- InSc5N6 (No. 10): PBE theoretical minimum vertical band gap 0.538 eV
- In2Ag2NF (No. 99), at 10 gigapascals: LDA volume 14.4 Å³/atom
- Ca2PCl (No. 156): LDA (remark: doubtful) conduction-band effective mass 0.70 m_0
- corundum-type Ti2O3 (No. 167): PBEsol ΔE_f -3.04 eV atom⁻¹; vs lab value: formation enthalpy = -1520.9 kJ/mol (β, 298 K)